Calculations on a Ge substitutional on Al (Ge(Al)) (next to 6 Al and 6 Ta) in trigonal TiTa5Al2C4 (P3m1) (1 of 8 replaced) with HSE12 yield a DOS within ~0.4 eV of EF of 0.190 states/eV per atom. With SG4, we obtain for Zr6CN (P-31c) a DOS within ~0.4 eV of EF of 0.900 states/eV per atom. Calculations on tetragonal BaAg4As2 (P42/mnm) with PET-MAD-S 1.6 (machine-learned potential) yield an elastic constant C44 of 28.30 GPa, a Hill-averaged Poisson ratio of 0.319, a vL (polycrystal) of 3.494 km s⁻¹, a polycrystalline transverse sound velocity of 1.802 km s⁻¹ and a Debye temperature (elastic) of 215.6 K. Calculations on CaMgTe2Mo2O12 (P-4) with DD-r²SCANH yield a calculated Eg of 4.9 eV. With r²SCAN, we obtain for a neutral C vacancy in YFe2Ga2C (P4/mmm) (24-atom cell) (remark: doubtful: the cells may be in different spin or electronic states, so their differences needn't come from the stated change) a DOS within ~0.4 eV of EF of 0.495 states/eV per atom and a net spin magnetic moment per cell of 16.33 μB. With PBEsol+DMFT, we obtain for a neutral Mn vacancy (V(Mn)) in α-PbO2-type MnF2 (24 atoms/cell) a largest lasting magnetic moment of any d shell in the paramagnetic regime of 4.921 μB and a largest equal-time local magnetic moment of any d shell of 4.929 μB. With r²SCAN+rVV10, we obtain for a neutral Fe-on-Mn antisite (Fe(Mn)) (next to 4 Fe and 8 Mn) in tetragonal CrMn5Fe2 (I4/mmm) (32 atoms/cell) (remark: doubtful) a spin polarisation near the Fermi level of -37.42 %, a net spin magnetic moment per cell of 72.24 μB and a largest local spin magnetic moment μ_spin of 3.570 μB. Calculations on tetragonal ordered Ge0.25Si0.75(100) surface (P-4m2) (H-capped slab of thickness 9.7 Å) with LDA yield an EA of 3.5 eV.